Simulation summary

Within HSE06, Zn8SnGe3O16 (Cm) is found to have an energy of mixing from Zn2GeO4 and Zn2SnO4 in the Imma structure of 1.181 meV/atom.